First-principles data

## dissociation of adsorbed Si3H8 into adsorbed SiH3SiH2SiH2 and H on Ni/Si-terminated NiSi(010) (b < a < c setting)
harmonic transition-state theory on optB88-vdW//rev-vdW-DF2 results
remark: the same calculation in rev-vdW-DF2 missed its lab check on barriers; an adsorbate has partly split; the barrier may be too low, as DFT didn't follow the whole path
log10(k_rev/s⁻¹) at 300 °C, per site at unit coverages: 4.2